Computed values

DFT (LDA) predicts that polar orthorhombic (Pca21) ZrO2 with Si on 6.25% of the cation sites ((001)-oriented film at -1% biaxial strain, single Zr30Si2O64 special quasirandom structure) (remark: not checked against measurements) has an average low-frequency dielectric constant at constant strain of 25.9, a through-thickness static dielectric constant at fixed strain of 31.1, a mean optical dielectric constant of 5.37, a κ along the long axis a (static, fixed strain) of 19.4, a static dielectric constant along b at fixed strain of 27.2 and an ε_33^S (static, polar axis c) of 31.1.

r2SCAN+rVV10 predicts that monoclinic (P21/c) HfO2 with Gd on 6.25% of the cation sites and compensating vacancies on 1.56% of the O sites (clamped to the polar phase's (001) plane at +3% biaxial strain, in its own lowest orientation, one quasi-random Hf30Gd2O63 cell) (remark: not checked against measurements) has an average low-frequency dielectric constant at constant strain of 17.6, an ε_zz(0) at fixed strain, z along the film normal, long and twofold axes perpendicular to z of 19.2, a mean optical dielectric constant of 4.50, a lowest principal low-frequency permittivity at constant strain, electronic plus ionic of 15.2, an intermediate principal value of the clamped static dielectric tensor of 18.2 and an ε_max^S (static, largest principal value) of 19.3.

DFT (LDA) gives anatase TiO2 ((001) film clamped to the lattice of LaNiO3, space group I41/amd, the ideal anatase cell's axes a ≤ b, single domain at 0 K and fixed strain) (remark: the same calculation in r2SCAN+rVV10 missed its lab check) a directionally averaged static relative permittivity ε_r of 48.1, a static relative permittivity along the film normal of 27.3, an a-axis static dielectric constant of 58.4, a static κ along the b axis of 58.4 and a static dielectric constant along c of 27.3.

DFT (LDA) gives tetragonal (P42/nmc) HfO2 with Zr on 75% of the cation sites, with the dopants filling adjacent cation planes in turn, normal to the polar phase's a axis (stress-free, Zr24Hf8O64 cell) (remark: the same calculation in r2SCAN+rVV10 missed its lab check; functionals disagree widely) an average low-frequency dielectric constant at constant strain of 43.5, a lowest principal low-frequency permittivity at constant strain, electronic plus ionic of 19.6, an intermediate principal value of the clamped static dielectric tensor of 54.9 and an ε_max^S (static, largest principal value) of 55.9.

r2SCAN+rVV10 gives monoclinic Hf0.5Zr0.5O2, space group P21/c (on a (011) polar-phase template at 0% epitaxial strain, in its own energetically favored orientation, one Hf16Zr16O64 quasirandom configuration) (remark: not checked against measurements) an average low-frequency dielectric constant at constant strain of 23.8, a static permittivity normal to the film (at fixed strain, with its long axis at about 45° to the film's normal, its twofold axis in the film's plane and the normal within its acute angle) of 19.8, a mean optical dielectric constant of 4.73, a lowest principal low-frequency permittivity at constant strain, electronic plus ionic of 16.6, an intermediate principal value of the clamped static dielectric tensor of 25.3 and an ε_max^S (static, largest principal value) of 29.4.

DFT (PBEsol) gives La,Gd-codoped m-ZrO2 (P21/c), 3.12% La and 3.12% Gd per cation site, compensating V_O on 1.56% of O sites (stress-free, Zr30LaGdO63 SQS supercell, one configuration) an average low-frequency dielectric constant at constant strain of 21.1, a lowest principal low-frequency permittivity at constant strain, electronic plus ionic of 17.6, an intermediate principal value of the clamped static dielectric tensor of 22.1 and an ε_max^S (static, largest principal value) of 23.5.

r2SCAN+rVV10 with PBEsol's Born charges and ε∞ predicts that a rutile TiO2 supercell (8 formula units) with 1 Zn and 1 W substituting for Ti atoms (most stable configuration found, fully relaxed cell, monoclinic Cm, parent rutile axes with a ≤ b, monodomain, constant strain, T = 0 K) (remark: this method missed its lab check; a very soft mode makes the permittivity uncertain along one axis; functionals give different space groups; the cell is polar, so this may be a frozen ferroelectric's response; undoped rutile TiO2 comes out much too soft) has a directionally averaged static relative permittivity ε_r of 164, an a-axis static dielectric constant of 210, a static κ along the b axis of 210 and a static dielectric constant along c of 72.7.

DFT (LDA) predicts that polar Pca2₁ ZrO2 with cation-site fractions of 6.25% Ga and 6.25% Nb (stress-free, Zr28Ga2Nb2O64 SQS supercell, one configuration) has an average low-frequency dielectric constant at constant strain of 25.8, a κ along the long axis a (static, fixed strain) of 21.4, a static dielectric constant along b at fixed strain of 28.2 and an ε_33^S (static, polar axis c) of 27.9.

DFT (LDA) predicts that polar orthorhombic (Pca21) Hf0.5Zr0.5O2 with V on 12.5% of the cation sites and N on 6.25% of the anion sites (stress-free, one quasi-random Hf14Zr14V4O60N4 cell) has an average low-frequency dielectric constant at constant strain of 27.5, a κ along the long axis a (static, fixed strain) of 21.4, a static dielectric constant along b at fixed strain of 30.2 and an ε_33^S (static, polar axis c) of 31.0.

DFT (r2SCAN) predicts that polar Pca2₁ ZrO2 with cation-site fractions of 3.12% Ca and 6.25% Ta (stress-free, Zr29Ta2CaO64 SQS supercell, one configuration) has an average low-frequency dielectric constant at constant strain of 26.2, a κ along the long axis a (static, fixed strain) of 22.3, a static dielectric constant along b at fixed strain of 28.8 and an ε_33^S (static, polar axis c) of 27.6.

DFT (PBEsol) gives t-HfO2 (P42/nmc) (ε_xx = ε_yy = +2% referred to the polar phase's (101) plane, this phase's own lowest-energy orientation) (remark: the same calculation in r2SCAN+rVV10 missed its lab check; the tetragonal cell is distorted, and is tetragonal only on average) an average low-frequency dielectric constant at constant strain of 35.9, a static ε^S_33 in the film frame, fourfold axis at ~45° to the film normal of 30.5, a lowest principal low-frequency permittivity at constant strain, electronic plus ionic of 19.3, an intermediate principal value of the clamped static dielectric tensor of 40.5 and an ε_max^S (static, largest principal value) of 47.9.

DFT (PBEsol) predicts that perovskite CaTiO3 ((110) film clamped to the lattice of SrRuO3, space group Pna21, pseudocubic axes a ≤ b, single domain at 0 K and fixed strain) (remark: the same calculation in r2SCAN+rVV10 missed its lab check; the cell is polar, so this may be a frozen ferroelectric's response; r2SCAN+rVV10 overestimates undoped CaTiO3's permittivity) has a directionally averaged static relative permittivity ε_r of 148, a static relative permittivity along the film normal of 186, an a-axis static dielectric constant of 195, a static κ along the b axis of 195 and a static dielectric constant along c of 55.9.